Formula	Symmetry	System	Method	Remark	Result
1T-SnSeS	-	-	r2SCAN+rVV10	-	D_calc 5.15 g/cm3; ΔE vs. competing phases 14 meV/atom; cohesive energy per atom 3.55 eV atom⁻¹
ZrNb4Be2Si	Fmm2, #42	ISPIN = 1	DFT (r2SCAN)	-	ΔE_f -0.3 eV atom⁻¹
Mn9Co8B2	Cmmm, #65	-	DFT-PBE	-	largest atom-resolved magnetic moment 2.84 Bohr magnetons; J_s 1.90 T; absolute DOS spin polarization at E_F 60 %; magnetic energy difference ΔE = E_other − E_FM (lowest-energy other order) 5 meV per magnetic atom
Zr2Nb5Ga	P4/mmm, #123	-	DFT-PBE	-	ΔE_f -0.1 eV atom⁻¹
CeSc4Al5	R-3m	-	DFT (r2SCAN)	-	shear modulus G 41 GPa; Young's modulus 103 GPa
LaAl2Si2	P-3m1, #164	-	DFT (r2SCAN)	-	B_0 77 GPa
Na2FeRhO4	R-3m, #166	-	r2SCAN+U	the magnetic order is undecided	largest atom-resolved magnetic moment 4.04 Bohr magnetons; J_s 0.68 T; magnetic energy difference ΔE = E_other − E_FM (lowest-energy other order) 0.0 meV per magnetic atom
Cs5AgAs2	R-3m, #166	-	r2SCAN+rVV10	-	mean atomic volume 39 Å3/atom
MgThN2	P3m1, #156	-	HSE06+D3	-	ΔE_f -1.3 eV atom⁻¹
TbIrAl4Si2	P4/mmm, #123	ISPIN = 1	DFT-PBE	-	D_calc 5.97 g/cm3; DOS at the Fermi level 0.26 per eV per atom
KCu(CN)2	C2/m, #12	-	DFT (r2SCAN)	-	magnetic moment per atom 0.0 μB/atom
CuMn2InSe4	P42/nmc, #137	-	DFT-PBE	-	mean atomic volume 27 Å3/atom